First-principles data

MACE-MPA-0 (machine-learned potential) gives the Nb-Mo-Co-Ru compound Nb2Mo4Co3Ru3 in Pmm2, no. 25 (1/1 superlattice) a K_0 of 230 GPa. TASK predicts that CGe in Cmmm, no. 65 has a calculated bandgap of 0.82 eV. r2SCAN meta-GGA gives Ga2K2O2STe in Pmm2, no. 25 (1/1 superlattice) a mass density of 3.682 g/cc, a ⟨d_NN⟩ of 2.236 angstrom, a cell length a of 3.332 angstrom, a b lattice parameter of 4.016 angstrom, a c-axis lattice parameter of 13.80 angstrom and a mean separation ⟨d⟩ between tellurium and its 2 closest neighbors of 2.669 angstrom. WC predicts that L12 MnNi3 has an average DOS within approximately ±0.4 eV of the Fermi level of 1.124 states/eV per atom, a spin polarization near E_F of 17.15 % and a maximum spin magnetic moment on a single atom of 3.126 μB. In the lab, it shows an ordered moment of 3.18 μB (Cu3Au type, ordered, for Mn, 298 K, neutron diffraction). HSE06 hybrid DFT gives the Ta-Ni-Rh compound Ta2NiRh in P2/m, no. 10 (2/2 superlattice) an enthalpy of formation of -0.34 eV per atom. DFT (PBEsol) predicts that Ba6SnGeO2 in P4/mmm (1 + 1 superlattice) has an enthalpy of formation of -1.44 eV per atom. HSE06+BSE gives barium mercury oxide (BaHgO2) in R-3m, no. 166 a binding energy E_b of the lowest-energy direct exciton of 1.481 eV, an energy of the lowest optically active exciton of 3.425 eV, an onset energy of strong light absorption (abs. coeff. 10/μm) of 3.276 eV, a power reflection coefficient at 589 nm of 11.61 % and a refractive index at a wavelength of 589 nm of 2.033. MS2 predicts that niobium cobalt iridium silicide (Nb2CoIrSi2) in P-4m2, no. 115 (1/1 superlattice) has a reciprocal of the direction-averaged inverse hole effective mass of 0.320 m0. PET-MAD-S 1.6+D3(BJ) (machine-learned potential) predicts that the Sr-Cu-Bi compound Sr2CuBi in Fm-3m, no. 225 has a mean atomic volume of 30.6 Å³/atom. HSE06 hybrid DFT predicts that AgH4Li3S2Se2 in P1, no. 1 (1/1 superlattice) has a calculated bandgap of 3.61 eV. r2SCAN meta-GGA gives the Ti-Nb-Fe-Pt compound TiNbFe3Pt3 in Pmm2, no. 25 (1/1 superlattice) (remark: doubtful) a magnetic moment per atom of 0.60 μB/atom. DFT (PBEsol) gives the Cu-Ru-Al compound CuRuAl2 in P4/mmm, no. 123 (1/1 superlattice) an average DOS within approximately ±0.4 eV of the Fermi level of 0.302 states/eV per atom.